Simulation summary

According to r2SCAN, of the electrons alone, at long wavelengths, tetragonal SrAl2Te4 (space group No. 97) has a birefringence of 0.283 and a refractive index of 2.569.